Computed values

Calculations on C15 CaAl2 (Fd-3m) with isotropic Eliashberg theory in r²SCAN yield a superconducting temperature by isotropic Eliashberg theory of 0.0 K. Calculations on Y8P3S4 (R-3m) (spin-orbit: if heavy) with isotropic Eliashberg theory in r²SCAN yield a superconducting temperature by isotropic Eliashberg theory of 0.0 K. With isotropic Eliashberg theory in r²SCAN, we obtain for Ti6C5 (C2/m) a superconducting temperature by isotropic Eliashberg theory of 0.0 K. With Eliashberg theory (on r²SCAN's linear response, with PBEsol's spin-orbit correction), we obtain for Hf2NbIn (Cmcm) (spin-orbit: if heavy) a superconducting temperature by isotropic Eliashberg theory of 1.9 K, a superconducting temperature by anisotropic Eliashberg theory in r2SCAN, with any correction for spin-orbit coupling of 2.0 K, an electron-phonon coupling λ of 0.57, a logarithmic mean energy of the phonons that couple in r2SCAN, with any correction for spin-orbit coupling of 13.2 meV, a Sommerfeld coefficient γ in r2SCAN, with any correction for spin-orbit coupling of 12.54 mJ/(mol K²) and a London penetration depth without defects in r2SCAN, with any correction for spin-orbit coupling of 91 nm.